First-principles data

| formula | symmetry | functional | average volume per atom [Å³/atom] |
|---|---|---|---|
| In3AsS3 | Cm, monoclinic | HSE | 28.4 |